r2SCAN meta-GGA gives Ta4CN (C2/m) a minimum plasma energy ħω_p over all directions of 5.21 eV, a plasma frequency maximized over polarization directions of 5.95 eV, a plasma frequency along the a axis of 5.93 eV, an ω_p,b of 5.21 eV, a Drude plasma frequency for E ∥ c of 5.48 eV and an rms group velocity of electrons at the Fermi energy of 6.54 10⁵ m/s.

r2SCAN meta-GGA gives monoclinic Ta₅NbC₆ (C2/m) a minimum plasma energy ħω_p over all directions of 7.01 eV, a plasma frequency maximized over polarization directions of 7.26 eV, a plasma frequency along the a axis of 7.22 eV, an ω_p,b of 7.08 eV, a Drude plasma frequency for E ∥ c of 7.12 eV and an rms group velocity of electrons at the Fermi energy of 8.69 10⁵ m/s.

r2SCAN meta-GGA predicts that L12 FeNi3 (Pm-3m) has a minimum plasma energy ħω_p over all directions of 6.86 eV, a plasma frequency maximized over polarization directions of 6.86 eV, a plasma frequency along the a axis of 6.86 eV, an ω_p,b of 6.86 eV, a Drude plasma frequency for E ∥ c of 6.86 eV and an rms group velocity of electrons at the Fermi energy of 5.68 10⁵ m/s.